Computed values

| formula | case | theory | remark | share of the named motion in the band [%] |
|---|---|---|---|---|
| (0001) surface of β-Si$_3$N$_4$ bearing 6.0 NH$_2$ and 6.0 NH per square nanometer | band of the symmetric Hf-N stretch of NH2 bonded to Hf (one mode per cell) at the reacting site after the step N-Hf(NH2)(NEtMe)2* + NH3 → N-Hf(NH2)2(NEtMe)* + HNEtMe (earlier: Hf(NEtMe)4 binds at N-H and loses NEtMe as HNEtMe, then NH3 replaces the grafted group's NEtMe with NH2, releasing HNEtMe), cell area 1.5 nm² | r2SCAN+rVV10 | the product may have lower forms; less sure, as it couples to atoms that were held | 79 |
| α-cristobalite SiO2(101) with 4.9 single silanols per nm² | band of the rock of CH2 bonded to two C (the higher in wavenumber of 2 such; one mode per cell) at the reacting site after the step Ru(chd)(CO)3 → Ru(chd)(CO)2* + CO (chd = 1,3-cyclohexadiene), 1.6 nm² cell | r2SCAN+rVV10 | the product may have lower forms | 68 |
| hydroxylated α-Al2O3(0001), with 15.3 bridging OH per nm² | band of the bend of OH bonded to two Al and Hf (the lower in wavenumber of 2 such; 2 modes per cell) at the reacting site before the step O-H* + O-HfCl3* → (O)2HfCl2* + HCl (earlier: HfCl4 binds at O-H and loses Cl as HCl), 1.4 nm² cell | r2SCAN+rVV10 | - | 76 |
| hydroxylated anatase TiO2(001), with 4.7 terminal OH per nm² | band of the bend of OH bonded to Ti (mixed with the Ti-O stretch of OH bonded to Ti; the 4th highest in wavenumber of 4 such; one mode per cell), 1.3 nm² cell | r2SCAN+rVV10 | the real surface's full reconstruction is left out; less sure, as it couples to atoms that were held | 45 |
| AlN(10-10) slab with a single H adsorbed on every top-layer N and a single NH$_2$ on every top-layer Al | band of the Al-N stretch of NH bonded to Al and Hf (mixed with the Hf-N stretch of NH bonded to Al and Hf; wag of NH2 bonded to Al and Hf; one mode per cell) at the reacting site after the step N-H* + HfCl4 → N-HfCl3* + HCl, cell area 0.9 nm² | r2SCAN+rVV10 | noisy force constants; the product may have lower forms | 33 |
| bare Si(100), with buckled dimers (p(2×2)) | band of the rock of CH3 bonded to Si (mixed with the antisymmetric Si-C stretch of CH3 bonded to Si; the 3rd highest in wavenumber of 3 such; 2 modes per cell) at the reacting site after the step SiMe3Cl → SiMe3* + Cl*, 1.2 nm² cell | r2SCAN+rVV10 | the product may have lower forms | 75 |
| bare Ir(111) | band of the bend of IrH bonded to 9 Ir (mixed with the rock of GeH3 bonded to Ir; the higher in wavenumber of 2 such; one mode per cell) at the reacting site after the step GeH4 → GeH3* + H*, 1.0 nm² cell | r2SCAN+rVV10 | the product may have lower forms | 51 |